Y2Si3 (Imm2, #44) | MACE-MPA-0 (machine-learned potential) | K0: 77 GPa
Au3Fe (Pmmn, #59) | PET-OMat-S (machine-learned potential) | K0: 137 GPa
Al6Rh4NbTa (I4/mmm, #139) | PET-OMat-S (machine-learned potential) | K0: 170 GPa
InAl2B2As5 (Cm, #8) | PET-MAD-S 1.6 (machine-learned potential) | K0: 81 GPa